formula  case  functional  remark  result
gaseous Mo(CO)  name: carbonylmolybdenum  binary-encounter-Bethe (BEB) theory on G0W0 levels//ωB97X-D3(BJ)  not checked against measurements  peak total electron-impact ionization cross section 10.9 Å²; electron energy at the peak of the ionization cross section 67 eV
unsupported 8-cation-layer (011) slab cleaved from ferroelectric o-ZrO2 (Pca21)  bulk P along [001], 2 surface oxygen per face per 38 Å² cell replaced, each by 2 fluorine atoms  one-shot HSE06 on r²SCAN+rVV10 orbitals and geometries  not checked against measurements; the bare film is only metastable; it may have no barrier to the lower form; only metastable  change in ionisation energy from the bare film (from the bulk band edge, mean of both faces) 3.34 eV